clean (111) surface of rhodium, N atom (bonded to H, and to 3 Rh of the surface) of intact adsorbed NH, coverage 1.01 per nm² by r2SCAN+rVV10 -> N-H bond distance 1.02 Å, shortest N–Rh_surf bond distance 1.96 Å, maximum bond length r_max(N–Rh_surf) 1.97 Å, vertical offset Δz from the highest non-H atom of the pre-adsorption surface 1.3 Å
hydroxyl-covered wurtzite-type ZnO(0001) bearing 5.6 bridge-bonded OH groups per square nanometer, N atom (in H3N2; bonded to H and N, and to 2 Zn of the surface) of the adsorbed product of the step OH* + N2H4 → NHNH2* + H2O, coverage 0.92 per nm² by r2SCAN+rVV10 (remark: the slab has an unscreened polarization field; the product may have lower forms) -> N-H bond distance 1.02 Å, r(N-N) 1.46 Å, shortest N–Zn_surf bond distance 2.08 Å, maximum bond length r_max(N–Zn_surf) 2.13 Å, vertical offset Δz from the highest non-H atom of the pre-adsorption surface 0.2 Å
SiO2(101) (α-cristobalite, single SiOH: 4.9 nm⁻²), N atom (in a molecule with no bond to the surface; bonded to 2 H and Si; accepting an H bond from O, donating an H bond to O) of intact adsorbed SiMe3(NH2), coverage 0.61 per nm² by r2SCAN+rVV10 -> N-H bond distance 1.02 Å, N-Si bond distance 1.77 Å, r(H···A) as hydrogen-bond acceptor from O–H 1.61 Å, H···O hydrogen-bond length (as donor) 2.25 Å, vertical offset Δz from the highest non-H atom of the pre-adsorption surface 1.6 Å